La2Pt6Ga (C2/m) by r²SCAN → Pt–neighbour distance averaged over the 10 closest atoms 2.877 Å
PdPtNi2Si4 (Pm) by r²SCAN → Pt–neighbour distance averaged over the 10 closest atoms 2.620 Å, Pd–neighbour distance averaged over the 10 closest atoms 2.621 Å